Relaxed structures from a DFT study of Nb on Al's site in GaAlAs2 (P-4m2)

They can include metastable forms and reference structures, such as a clean host or a free molecule. Learned potentials proposed many of the starting structures, and made any amorphous part.

A periodic cell (Al11As24Ga12Nb, charge +2), relaxed in r2SCAN with forces of up to 0.14 eV/Å left:
48
Lattice="-4.0142 -8.0284 -5.6691 4.0142 -8.0284 5.6691 -8.0284 4.0142 5.6691" pbc="T T T"
Al -6.069 -6.026 -2.798
Nb -2.01 -6.004 -2.81
As -2.015 -12.047 -1.42
As -2.012 -8.065 -1.398
As -6.037 -8.04 -1.43
As -6.031 -4 -1.43
As -2.005 -3.948 -1.386
Ga -4.091 -8.028 0.045
Ga -8.043 -4.089 -0.042
Ga -4.078 -4.016 0.044
As -0.031 -14.045 1.409
As -4.013 -10.043 1.417
As -0.009 -10.035 1.433
As -8.018 -6.041 1.415
As -4.007 -6.023 1.435
As 0.004 -6.018 1.435
As -8.024 -2.012 1.397
As -4.026 -1.999 1.42
As -0.014 -1.995 1.433
Al -6.023 -10.035 2.819
Al -2.02 -10.02 2.836
Al -10.026 -6.06 2.792
Al -6.019 -6.023 2.833
Al -2.003 -6.017 2.847
Al -2.023 -2.022 2.843
Al -5.999 -2.017 2.877
As -6.024 -12.043 4.223
As -6.021 -8.034 4.228
As -2.002 -8.029 4.248
As -6.01 -4.03 4.248
As -2.002 -4.017 4.243
As -6.009 0.007 4.24
As 1.994 -8.016 4.259
Ga -8.019 -7.963 5.626
Ga -4.019 -7.956 5.624
Ga -8.017 3.961 5.624
Ga -0.01 -8.024 5.679
Ga -7.965 -4.01 5.707
Ga -3.997 -4.009 5.663
Ga -0.006 -4.01 5.665
Ga -7.957 0.001 5.707
Ga -4.014 -0.023 5.673
As -3.996 -6.008 7.086
As 0.005 -6.016 7.075
As -4.013 -2.018 7.089
Al -6.007 -5.968 8.461
Al -1.991 -6.024 8.494
Al -6.005 -2.005 8.499

A periodic cell (Al11As24Ga12Nb, atomic moments summing to 1.4 μB), relaxed in r2SCAN with forces of up to 0.14 eV/Å left:
48
Lattice="-4.0142 -8.0284 -5.6691 4.0142 -8.0284 5.6691 -8.0284 4.0142 5.6691" pbc="T T T"
Al -6.046 -6.026 -2.84
Nb -2.011 -6.014 -2.814
As -2.022 -12.048 -1.435
As -2.005 -8.107 -1.354
As -6.024 -8.023 -1.42
As -6.011 -4.021 -1.435
As -2.001 -3.925 -1.353
Ga -4.035 -8.044 0.036
Ga 0.022 -8.046 0.033
Ga -8.015 -4.034 -0.025
Ga -4.03 -3.99 0.033
As -0.069 -14.053 1.366
As -4.027 -10.052 1.44
As 0.002 -10.055 1.433
As -8.026 -6.025 1.412
As -4.018 -6.016 1.427
As 0.005 -6.015 1.419
As -7.963 -2.009 1.37
As -4.008 -1.986 1.442
As 0.007 -1.985 1.436
Al -6.035 -10.043 2.841
Al -2.008 -10.039 2.835
Al -10.027 -6.034 2.829
Al -6.025 -6.017 2.833
Al -2 -6.01 2.825
Al -6.007 -2.004 2.849
Al -1.997 -1.999 2.846
As -6.028 -12.053 4.239
As -6.026 -8.026 4.232
As -1.994 -8.02 4.221
As 1.994 -8.02 4.234
As -6.021 -4.017 4.249
As -2.006 -4.011 4.241
As -6.023 0.007 4.247
Ga -8.04 -8.011 5.64
Ga -4 -8.017 5.635
Ga -0.003 -8.029 5.669
Ga -4.012 -4.015 5.666
Ga -0.004 -4.013 5.669
Ga -8.002 0.027 5.7
Ga -4.016 -0.002 5.666
As -4.017 -6.025 7.075
As -0.017 -6.023 7.081
As -4.016 -2.01 7.085
Al -6.015 -6.002 8.494
Al -2.018 -6.024 8.496
Al -6.022 -2.005 8.496
Ga -4.028 -4.035 11.309

A periodic cell (Al11As24Ga12Nb, charge -2), relaxed in r2SCAN with forces of up to 0.19 eV/Å left:
48
Lattice="-4.0142 -8.0284 -5.6691 4.0142 -8.0284 5.6691 -8.0284 4.0142 5.6691" pbc="T T T"
Al -6.04 -6.03 -2.856
Nb -2.064 -6.003 -2.87
Al -2.027 -10.001 -2.822
As -2.042 -12.028 -1.462
As -5.997 -4.029 -1.45
As -6.01 -8.013 -1.404
As -2.008 -8.025 -1.404
As -1.996 -3.987 -1.393
Ga -0.026 -8.062 0.024
Ga -7.999 -4.014 -0.018
Ga -3.989 -3.987 0.029
Ga -0.01 -3.977 0.026
Ga -3.974 -8.041 0.053
As -0.092 -14.067 1.34
As -4.039 -10.066 1.448
As -0.006 -10.078 1.418
As -8.055 -6.022 1.415
As -4.042 -6.001 1.439
As -0.011 -6.012 1.402
As -8.029 -2.013 1.395
As -4.035 -1.974 1.446
As -0.017 -1.976 1.428
Al -2.002 -10.058 2.823
Al 2.001 -10.063 2.833
Al -6.047 -10.049 2.839
Al -6.046 -6.015 2.83
Al -2.007 -6.003 2.809
Al 1.976 -6.018 2.827
Al -6.049 -1.995 2.833
Al -2.014 -1.98 2.847
As -6.036 -12.06 4.227
As -6.036 -8.022 4.216
As -1.986 -8.019 4.186
As 1.992 -8.042 4.199
As -6.043 -4.011 4.243
As -2.018 -4.005 4.241
As -6.038 0.011 4.245
Ga -8.057 -8.029 5.627
Ga -3.984 -8.05 5.632
Ga 0.005 -8.03 5.653
Ga -4.037 -4.022 5.666
Ga -0.004 -4.017 5.672
Ga -4.022 0.012 5.665
As -4.037 -6.033 7.06
As -0.033 -6.031 7.076
As -4.034 -2.007 7.079
Al -2.04 -6.023 8.486
Ga -4.038 -4.041 11.299

A periodic cell (Al11As24Ga12Nb, charge -2, atomic moments summing to 1.3 μB), relaxed in r2SCAN with forces of up to 0.12 eV/Å left:
48
Lattice="-4.0142 -8.0284 -5.6691 4.0142 -8.0284 5.6691 -8.0284 4.0142 5.6691" pbc="T T T"
Nb -2.19 -6.007 -2.913
Al -2.001 -9.974 -2.814
Al -6.05 -6.028 -2.831
As -2.03 -12.018 -1.468
As -5.995 -8.013 -1.392
As -1.966 -8.01 -1.385
As -5.987 -4.029 -1.428
As -1.959 -4.007 -1.389
Ga -3.996 -12.045 0.018
Ga 0.006 -8.06 0.04
Ga -8.02 -8.009 0.007
Ga -3.955 -8.041 0.047
Ga -7.983 -3.978 0.014
Ga -3.961 -3.993 0.021
Ga 0.009 -3.963 0.046
As -0.219 -14.057 1.258
As 0.007 -10.088 1.435
As -8.034 -6.01 1.433
As -4.017 -6.006 1.448
As 0.019 -6.012 1.411
As -4.017 -10.058 1.462
As -8.035 -2.011 1.468
As -4.007 -1.986 1.457
As 0.012 -1.95 1.456
Al -6.028 -10.05 2.844
Al -1.985 -10.063 2.839
Al 2.004 -10.086 2.835
Al -6.02 -6.013 2.838
Al -1.981 -6.012 2.82
Al -6.029 -1.995 2.843
Al -1.992 -1.972 2.853
As -6.014 -12.059 4.238
As 1.998 -8.054 4.195
As -6.016 -8.027 4.223
As -1.978 -8.028 4.207
As -6.022 -4.01 4.25
As -1.989 -4.005 4.241
As -6.025 0.007 4.258
Ga -8.042 -8.01 5.616
Ga -3.976 -8.082 5.662
Ga 0.019 -8.038 5.666
Ga -4.009 -4.028 5.665
As -4.033 -6.042 7.074
As -0.04 -6.036 7.093
As -4.011 -2.01 7.083
Al -2.039 -6.029 8.5
Al -6.024 -2.006 8.496
Ga -4.025 -4.042 11.29

A periodic cell (Al11As24Ga12Nb, charge -4), relaxed in r2SCAN with forces of up to 0.15 eV/Å left:
48
Lattice="-4.0142 -8.0284 -5.6691 4.0142 -8.0284 5.6691 -8.0284 4.0142 5.6691" pbc="T T T"
Nb -2.916 -6.024 -3.439
Al -2.114 -10.102 -2.781
Al -5.549 -6.036 -2.518
As -2.148 -7.942 -1.607
As -2.115 -4.102 -1.619
As -1.883 -12.053 -1.375
As -6.062 -8.101 -1.289
As -5.981 -3.943 -1.338
Ga -0.164 -7.98 -0.124
Ga -0.165 -4.052 -0.113
Ga -3.901 -12.137 0.023
Ga -3.958 -8.089 0.023
Ga -7.994 -3.911 0.02
Ga -3.916 -3.936 -0.004
Ga -11.297 -4.002 0.54
As -0.817 -14.041 0.756
As -0.016 -9.929 1.359
As -8.103 -5.983 1.429
As -4.007 -5.993 1.385
As -0.023 -6.016 1.364
As -0.071 -2.118 1.395
As -3.994 -10.098 1.45
As -8.257 -1.97 1.485
As -4.041 -1.957 1.467
Al -6.015 -10.045 2.837
Al -1.961 -10.037 2.845
Al -6.028 -5.978 2.774
Al -2.002 -6.012 2.824
Al -6.139 -1.978 2.771
Al 1.936 -9.974 2.878
Al 1.929 -6.04 2.92
Al -2.027 -2.007 2.879
As -5.896 -7.976 4.148
As -5.931 -12.088 4.172
As -1.895 -8.014 4.247
As -6.073 -3.984 4.214
As -6.089 0 4.241
As 2.161 -8.045 4.306
As -1.991 -4.027 4.289
Ga -3.912 -8.079 5.652
Ga 0.148 -7.974 5.682
Ga -4.041 -4.025 5.678
Ga -4.093 -0.008 5.723
Ga -7.22 -8.052 6.214
As -4.055 -6.046 7.092
As -4.077 -2.023 7.139
As 0.132 -6.056 7.236
Al -1.982 -6.05 8.441

A periodic cell (Al11As24Ga12Nb, charge -4, atomic moments summing to 1.2 μB), relaxed in r2SCAN:
48
Lattice="-4.0142 -8.0284 -5.6691 4.0142 -8.0284 5.6691 -8.0284 4.0142 5.6691" pbc="T T T"
Nb -2.763 -6.018 -3.251
Al -2.111 -10.112 -2.763
Al -5.811 -6.043 -2.8
As -2.084 -7.983 -1.533
As -2.046 -4.061 -1.537
As -1.909 -12.054 -1.36
As -6.046 -8.051 -1.372
As -5.948 -4.003 -1.427
Ga -0.123 -8.005 -0.06
Ga -3.939 -12.105 -0.015
Ga -3.974 -8.061 0.002
Ga -3.928 -3.963 -0.016
Ga -0.111 -4.029 -0.049
Ga -7.949 -3.935 -0.029
As -0.715 -14.037 0.742
Ga -11.172 -3.942 0.659
As -4.022 -10.079 1.428
As -0.011 -9.985 1.367
As -8.106 -5.987 1.418
As -4.028 -5.997 1.398
As -0.01 -6.016 1.387
As -0.046 -2.066 1.407
As -8.201 -1.988 1.448
As -4.049 -1.968 1.44
Al -6.029 -10.046 2.841
Al -1.977 -10.044 2.813
Al -6.053 -5.997 2.793
Al -2.006 -6.007 2.815
Al -6.126 -1.99 2.775
Al 1.906 -9.957 2.901
Al 1.929 -6.035 2.942
Al -2.026 -2.005 2.851
As -5.947 -12.072 4.196
As -5.922 -7.994 4.171
As -1.922 -8.016 4.215
As -6.079 -3.993 4.223
As -6.088 -0.002 4.236
As 2.142 -8.036 4.321
As -2.023 -4.021 4.274
Ga -3.913 -8.076 5.637
Ga 0.11 -7.99 5.644
Ga -4.055 -4.018 5.687
Ga -4.066 -0.001 5.688
Ga -7.11 -8.111 6.319
As -4.106 -6.041 7.09
As -4.082 -2.009 7.134
As -0.004 -6.047 7.179
Al -2.064 -6.035 8.462

A periodic cell (Al11As24Ga12Nb, charge -3, atomic moments summing to 0.6 μB), relaxed in r2SCAN with forces of up to 0.20 eV/Å left:
48
Lattice="-4.0142 -8.0284 -5.6691 4.0142 -8.0284 5.6691 -8.0284 4.0142 5.6691" pbc="T T T"
Nb -2.807 -6.011 -3.374
Al -2.072 -10.116 -2.755
Al -6.038 -6.039 -2.684
As -2.086 -7.952 -1.585
As -2.059 -4.086 -1.586
As -5.965 -3.982 -1.382
As -1.837 -12.061 -1.333
As -6.05 -8.072 -1.331
Ga -0.121 -7.98 -0.093
Ga -0.115 -4.06 -0.077
Ga -3.907 -12.085 -0.02
Ga -3.942 -8.046 0.003
Ga -3.909 -3.971 -0.016
Ga -7.976 -3.936 -0.001
Ga -11.29 -4.005 0.584
As -0.797 -14.046 0.904
As -3.993 -10.065 1.424
As 0.008 -9.927 1.387
As -8.09 -5.988 1.423
As -4.002 -5.992 1.402
As 0.013 -6.02 1.393
As -0.03 -2.123 1.428
As -8.227 -1.979 1.441
As -4.043 -1.98 1.44
Al -6.01 -10.039 2.823
Al -1.964 -10.038 2.823
Al -6.031 -5.985 2.784
Al -1.984 -6.011 2.82
Al -6.135 -1.994 2.766
Al 1.95 -9.955 2.903
Al 1.967 -6.037 2.942
Al -2.022 -2.011 2.855
As -5.941 -12.065 4.187
As -5.909 -7.988 4.153
As -1.903 -8.018 4.231
As -6.062 -3.987 4.216
As -6.074 -0.013 4.235
As 2.199 -8.033 4.347
As -1.997 -4.023 4.278
Ga -3.915 -8.073 5.632
Ga 0.141 -8.011 5.644
Ga -4.038 -4.023 5.678
Ga -4.075 -0.008 5.714
Ga -7.227 -8.044 6.23
As -4.082 -6.047 7.081
As -0.036 -6.044 7.149
As -4.063 -2.022 7.129
Al -2.067 -6.036 8.479

A periodic cell (Al11As24Ga12Nb, charge -1, atomic moments summing to 0.8 μB), relaxed in r2SCAN with forces of up to 0.13 eV/Å left:
48
Lattice="-4.0142 -8.0284 -5.6691 4.0142 -8.0284 5.6691 -8.0284 4.0142 5.6691" pbc="T T T"
Al -6.035 -6.025 -2.846
Nb -2.039 -6.002 -2.817
As -2.013 -12.036 -1.444
As -1.993 -8.078 -1.381
As -6.008 -8.015 -1.416
As -5.997 -4.022 -1.446
As -1.984 -3.935 -1.373
Ga -4.003 -12.037 0.001
Ga 0.011 -8.061 0.022
Ga -8.022 -8.021 -0.004
Ga -3.998 -8.045 0.038
Ga -7.998 -4.013 -0.02
Ga -4.003 -3.986 0.027
As -0.071 -14.061 1.369
As -4.021 -10.055 1.449
As 0.01 -10.066 1.43
As -8.03 -6.02 1.415
As -4.019 -6.009 1.434
As 0.013 -6.014 1.41
As -8.004 -2.012 1.399
As -4.021 -1.979 1.447
As 0.005 -1.98 1.439
Al -6.029 -10.047 2.838
Al -1.99 -10.048 2.828
Al -10.026 -6.014 2.833
Al -6.023 -6.014 2.828
Al -1.99 -6.005 2.814
Al -6.029 -1.998 2.842
Al -2 -1.986 2.843
As -6.022 -12.058 4.228
As -6.018 -8.023 4.216
As -1.978 -8.019 4.199
As 2.006 -8.029 4.216
As -6.019 -4.012 4.244
As -1.995 -4.005 4.236
As -6.019 0.01 4.244
Ga -8.025 -8.029 5.637
Ga -3.98 -8.049 5.63
Ga 0.01 -8.03 5.657
Ga -4.007 -4.02 5.66
Ga -8.006 0.036 5.696
As -4.015 -6.034 7.062
As -0.014 -6.026 7.078
As -4.01 -2.01 7.078
Al -6.006 -6.018 8.487
Al -2.019 -6.024 8.487
Al -6.019 -2.001 8.491
Ga -4.02 -4.028 11.306

A periodic cell (Al11As24Ga12Nb, charge -1, atomic moments summing to 1.9 μB), relaxed in r2SCAN with forces of up to 0.13 eV/Å left:
48
Lattice="-4.0142 -8.0284 -5.6691 4.0142 -8.0284 5.6691 -8.0284 4.0142 5.6691" pbc="T T T"
Nb -2.115 -6.021 -2.926
Al -6.07 -6.022 -2.837
As -2.034 -12.03 -1.456
As -6.014 -8.016 -1.411
As -1.961 -8.038 -1.364
As -6.003 -4.025 -1.423
As -1.969 -4.002 -1.372
Ga -4.014 -12.043 0.009
Ga -0.034 -12.011 -0.04
Ga 0.019 -8.053 0.046
Ga -8.026 -8.02 0.003
Ga -3.99 -8.041 0.015
Ga -8.003 -4.013 -0.006
Ga -3.985 -3.989 0.012
Ga 0.013 -3.972 0.044
As -0.2 -14.042 1.286
As 0.004 -10.075 1.446
As -4.021 -10.048 1.445
As -8.021 -6.019 1.426
As -4.009 -6.014 1.421
As 0.016 -6.014 1.417
As -7.944 -2.014 1.41
As -3.98 -1.99 1.449
As 0.032 -1.958 1.448
Al -2.004 -10.051 2.844
Al 2 -10.072 2.85
Al -6.029 -10.044 2.847
Al -6.01 -6.015 2.837
Al -1.99 -6.011 2.822
Al 2.003 -6.02 2.831
Al -1.975 -1.985 2.848
Al -10.018 -5.984 2.857
Al -5.993 -2 2.85
As -6.026 -12.055 4.246
As -6.027 -8.025 4.238
As -1.99 -8.022 4.223
As 1.99 -8.04 4.213
As -2 -4.009 4.243
As -6.02 -4.014 4.253
As -6.026 0.005 4.259
Ga -3.994 -8.051 5.649
Ga 3.989 -8.047 5.633
Ga 0.007 -8.035 5.674
Ga -4.011 -4.023 5.669
As -4.035 -6.037 7.078
As -0.049 -6.028 7.089
As -4.013 -2.01 7.089
Al -2.042 -6.03 8.505

A periodic cell (Al11As24Ga12Nb, charge +1, atomic moments summing to 0.7 μB), relaxed in r2SCAN with forces of up to 0.13 eV/Å left:
48
Lattice="-4.0142 -8.0284 -5.6691 4.0142 -8.0284 5.6691 -8.0284 4.0142 5.6691" pbc="T T T"
Al -6.037 -6.03 -2.822
Nb -2.001 -6.009 -2.808
As -2.015 -12.038 -1.429
As -2 -8.077 -1.352
As -6.03 -8.031 -1.423
As -6.023 -4.015 -1.441
As -2.016 -3.945 -1.348
Ga -4.014 -12.037 -0.002
Ga -4.062 -8.033 0.041
Ga -8.032 -4.073 -0.045
Ga -4.067 -4.001 0.041
As -8.007 -2.023 1.349
As -0.026 -14.038 1.369
As -4.019 -10.046 1.43
As 0.003 -10.042 1.44
As -8.028 -6.035 1.413
As -4.015 -6.017 1.433
As 0.011 -6.013 1.427
As -4.036 -1.992 1.436
As -0.014 -1.989 1.446
Al -6.029 -10.04 2.831
Al -2.011 -10.03 2.835
Al -10.029 -6.034 2.813
Al -6.026 -6.02 2.83
Al -1.999 -6.012 2.832
Al -6.027 -2.009 2.863
Al -2.025 -2.011 2.85
As -6.032 -12.054 4.226
As -6.021 -8.027 4.228
As -1.994 -8.024 4.231
As 1.996 -8.023 4.248
As -6.016 -4.023 4.246
As -2.003 -4.016 4.245
As -6.024 0.007 4.243
Ga -8.027 -7.976 5.63
Ga -4.005 -7.987 5.627
Ga -8.03 3.975 5.636
Ga -0.007 -8.029 5.674
Ga -7.978 -4.023 5.708
Ga -4.004 -4.014 5.664
Ga -7.985 0.021 5.707
Ga -4.021 -0.014 5.667
As -4.003 -6.021 7.081
As 0.009 -6.02 7.077
As -4.014 -2.015 7.085
Al -6.005 -5.997 8.481
Al -1.997 -6.028 8.491
Al -6.009 -2.003 8.499

A periodic cell (Al23As48Ga24Nb, charge -1, atomic moments summing to 0.9 μB), relaxed in r2SCAN:
96
Lattice="8.0284 0 -11.3381 4.0142 12.0426 -5.6691 8.0284 4.0142 11.3381" pbc="T T T"
Al 10.05 10.038 -14.166
As 10.042 8.03 -12.757
As 10.048 12.044 -12.753
As 14.061 12.01 -12.744
Ga 8.035 8.018 -11.335
Ga 12.047 8.015 -11.328
Ga 8.041 12.038 -11.339
Ga 12.064 12.018 -11.319
As 7.965 2.007 -9.953
As 8.037 6.019 -9.912
As 12.042 6.016 -9.912
As 8.033 10.032 -9.913
As 12.046 10.012 -9.892
As 16.059 14.037 -9.909
Nb 10.033 2.035 -8.509
Al 6.034 6.014 -8.496
Al 10.043 6.045 -8.5
Al 6.025 10.035 -8.502
Al 10.045 10.03 -8.504
Al 14.051 10.022 -8.485
Al 14.056 14.045 -8.499
As 6.03 4.013 -7.083
As 6.03 8.028 -7.089
As 10.034 8.046 -7.086
As 14.053 8.02 -7.079
As 6.03 12.04 -7.092
As 10.054 12.045 -7.122
As 14.053 12.042 -7.089
As 10.044 4.086 -7.042
Ga 4.028 4.01 -5.661
Ga 4.024 8.026 -5.666
Ga 8.036 8.027 -5.659
Ga 12.041 8.029 -5.667
Ga 8.063 12.036 -5.684
Ga 12.041 12.048 -5.679
Ga 16.062 12.039 -5.672
Ga 8.033 4.019 -5.637
Ga 12.053 4.025 -5.635
As 12.035 10.047 -4.25
As 4.024 2.004 -4.24
As 8.036 2.004 -4.232
As 4.02 6.024 -4.239
As 8.027 6.034 -4.225
As 12.051 6.041 -4.219
As 4.024 10.034 -4.243
As 8.031 10.037 -4.241
As 16.061 10.042 -4.24
As 16.072 14.049 -4.24
As 12.062 14.052 -4.241
Al 2.019 2.002 -2.828
Al 6.036 2.009 -2.839
Al 2.012 6.018 -2.829
Al 6.027 6.028 -2.827
Al 10.036 6.021 -2.821
Al 14.058 6.025 -2.826
Al 6.03 10.02 -2.826
Al 10.032 10.035 -2.831
Al 14.042 10.041 -2.844
Al 10.058 14.042 -2.826
Al 14.065 14.045 -2.831
As 2.014 4.018 -1.429
As 6.039 4.022 -1.442
As 10.038 4.011 -1.416
As 14.04 4.004 -1.439
As 6.018 8.023 -1.412
As 10.03 8.033 -1.414
As 14.034 8.044 -1.436
As 10.036 12.039 -1.416
As 14.053 12.04 -1.419
Ga 4.04 4.002 -0.014
Ga 8.029 4.011 0
Ga 12.046 4.013 0.004
Ga 8.023 8.021 0.01
Ga 12.039 8.031 0.004
Ga 16.045 8.031 -0.027
Ga 8.027 12.005 0.017
Ga 12.039 12.035 -0.003
As 4.073 1.994 1.404
As 8.021 6.017 1.435
As 12.03 6.026 1.429
As 12.052 10.038 1.436
As 12.044 14.045 1.426
As 8.039 10.014 1.46
Al 6.012 6.014 2.841
Al 10.029 6.012 2.841
Al 14.033 6.016 2.841
Al 10.03 14.036 2.828
Al 10.05 10.018 2.855
As 6.021 4.012 4.253
As 10.038 4.008 4.256
As 10.045 8.015 4.263
As 10.047 12.038 4.251
Ga 12.031 16.046 5.649
Ga 8.026 4.012 5.673
Ga 8.033 8.023 5.679
As 8.038 6.02 7.104

A periodic cell (Al23As48Ga24Nb, charge +2), relaxed in r2SCAN:
96
Lattice="8.0284 0 -11.3381 4.0142 12.0426 -5.6691 8.0284 4.0142 11.3381" pbc="T T T"
As 10.03 8.03 -12.764
As 10.019 12.034 -12.761
As 14.053 12.02 -12.723
Ga 12.034 8.041 -11.356
Ga 11.969 12.049 -11.292
As 8.009 2.009 -9.946
As 8.018 6.039 -9.918
As 12.055 6.042 -9.916
As 8.027 10.037 -9.918
As 12.045 10.029 -9.913
As 16.062 14.051 -9.893
Nb 10.037 2.005 -8.502
Al 10.035 6.06 -8.542
Al 10.026 10.032 -8.509
Al 14.051 10.043 -8.497
Al 14.052 14.052 -8.479
As 6.004 4.026 -7.091
As 10.037 4.036 -7.057
As 6.016 8.029 -7.095
As 10.041 8.026 -7.087
As 14.052 8.035 -7.094
As 6.021 12.042 -7.111
As 10.046 12.042 -7.089
As 14.048 12.043 -7.086
Ga 8.022 8.018 -5.69
Ga 12.054 8.031 -5.674
Ga 8.024 11.968 -5.712
Ga 12.05 12.037 -5.66
Ga 16.053 12.041 -5.668
Ga 7.954 4.009 -5.621
Ga 12.122 4.013 -5.62
As 4.011 2.008 -4.254
As 4.013 6.02 -4.25
As 16.054 10.037 -4.252
As 12.04 14.05 -4.254
As 16.048 14.047 -4.251
As 8.026 2.008 -4.221
As 8.034 6.029 -4.243
As 12.043 6.031 -4.242
As 4.001 10.017 -4.247
As 8.039 10.014 -4.246
As 12.047 10.029 -4.248
Al 6.019 9.997 -2.872
Al 18.059 10.051 -2.851
Al 5.999 2.008 -2.829
Al 6.013 6.026 -2.842
Al 10.039 6.016 -2.827
Al 14.064 6.021 -2.837
Al 10.049 10.023 -2.835
Al 14.055 10.042 -2.838
Al 18.047 14.043 -2.839
Al 10.077 14.051 -2.797
Al 14.047 14.051 -2.832
As 2.008 4.019 -1.444
As 6.033 4.017 -1.423
As 10.036 4.018 -1.414
As 14.04 4.02 -1.42
As 6.025 8.03 -1.418
As 10.04 8.025 -1.424
As 14.039 8.028 -1.426
As 10.055 12.032 -1.423
As 14.049 12.044 -1.426
Ga 8.033 4.022 0.009
Ga 12.039 4.012 0.01
Ga 4.011 4.091 -0.047
Ga 8.037 8.024 -0.006
Ga 12.039 8.035 0.003
Ga 16.06 8.102 -0.048
Ga 12.062 12.043 0.01
Ga 16.051 12.059 -0.012
Ga 8.109 12.043 0.051
As 4.037 2.009 1.389
As 8.036 6.026 1.421
As 12.043 6.024 1.415
As 8.026 10.023 1.424
As 12.039 10.037 1.42
As 12.043 14.052 1.419
Al 6.037 6.036 2.834
Al 10.039 6.026 2.84
Al 10.04 10.039 2.837
Al 14.038 10.044 2.831
Al 10.055 14.045 2.848
Al 14.048 14.039 2.823
Al 14.008 6.023 2.869
As 6.041 4.028 4.246
As 10.035 4.016 4.243
As 10.028 8.032 4.244
As 10.03 12.041 4.25
Ga 12.047 15.984 5.626
Ga 8.048 4.018 5.679
Ga 12.024 4.013 5.674
Ga 8.025 8.036 5.667
Ga 12.021 8.032 5.671
Ga 12.037 12.026 5.657
As 8.028 6.027 7.083
Al 10.033 6.024 8.485

A periodic cell (Al23As48Ga24Nb, atomic moments summing to 1.4 μB), relaxed in r2SCAN:
96
Lattice="8.0284 0 -11.3381 4.0142 12.0426 -5.6691 8.0284 4.0142 11.3381" pbc="T T T"
Al 10.044 10.038 -14.168
As 10.038 8.031 -12.756
As 10.038 12.044 -12.754
As 14.055 11.974 -12.706
Ga 8.031 8.028 -11.335
Ga 12.044 8.029 -11.335
Ga 8.031 12.041 -11.335
Ga 12.033 12.026 -11.311
As 7.963 2.008 -9.963
As 8.032 6.024 -9.914
As 12.044 6.023 -9.916
As 8.029 10.035 -9.915
As 12.043 10.021 -9.898
As 16.06 14.043 -9.913
Nb 10.038 2.01 -8.498
Al 6.028 6.022 -8.498
Al 10.039 6.047 -8.501
Al 6.023 10.036 -8.502
Al 10.035 10.034 -8.503
Al 14.056 10.034 -8.494
As 6.024 4.015 -7.085
As 6.024 8.03 -7.088
As 10.038 8.043 -7.082
As 14.053 8.027 -7.083
As 6.023 12.042 -7.092
As 10.05 12.04 -7.102
As 14.056 12.045 -7.088
As 10.04 4.084 -7.033
Ga 4.02 4.013 -5.663
Ga 4.018 8.027 -5.665
Ga 8.03 8.033 -5.667
Ga 12.046 8.03 -5.663
Ga 8.045 12.025 -5.689
Ga 12.047 12.047 -5.671
Ga 16.062 12.042 -5.666
Ga 8.016 4.03 -5.64
Ga 12.063 4.027 -5.637
As 4.019 2.006 -4.244
As 8.032 2.006 -4.242
As 4.016 6.021 -4.245
As 8.029 6.039 -4.232
As 12.054 6.035 -4.226
As 4.019 10.034 -4.246
As 8.033 10.034 -4.244
As 12.041 10.042 -4.249
As 16.059 10.037 -4.245
As 12.068 14.05 -4.244
As 16.071 14.052 -4.247
Al 2.014 2.009 -2.831
Al 6.026 2.008 -2.835
Al 10.04 2.008 -2.832
Al 2.01 6.025 -2.833
Al 6.022 6.023 -2.834
Al 10.04 6.025 -2.825
Al 14.062 6.028 -2.824
Al 6.025 10.01 -2.833
Al 10.038 10.039 -2.832
Al 14.047 10.049 -2.841
Al 10.068 14.051 -2.829
Al 14.069 14.052 -2.831
As 2.009 4.019 -1.423
As 6.038 4.019 -1.432
As 10.038 4.015 -1.419
As 14.041 4.006 -1.435
As 6.023 8.015 -1.415
As 10.034 8.033 -1.417
As 14.039 8.046 -1.431
As 10.042 12.043 -1.416
As 14.054 12.046 -1.418
Ga 4.031 4.031 -0.022
Ga 8.033 4.015 0.005
Ga 12.044 4.017 0.001
Ga 8.029 8.024 0.006
Ga 12.04 8.032 0.003
Ga 16.045 8.046 -0.019
Ga 8.05 12.02 0.028
Ga 12.048 12.04 0.004
As 4.086 2.007 1.374
As 8.023 6.019 1.428
As 12.024 6.023 1.423
As 8.043 10.018 1.446
As 12.05 10.035 1.428
As 12.046 14.048 1.423
Al 6.018 6.021 2.841
Al 10.027 6.022 2.841
Al 14.024 6.022 2.839
Al 10.05 10.03 2.85
Al 10.037 14.041 2.83
As 6.027 4.016 4.256
As 10.04 4.015 4.251
As 10.04 8.025 4.258
As 10.041 12.042 4.252
Ga 12.03 16.041 5.649
Ga 8.034 4.016 5.674
Ga 8.031 8.028 5.676
As 8.035 6.022 7.097
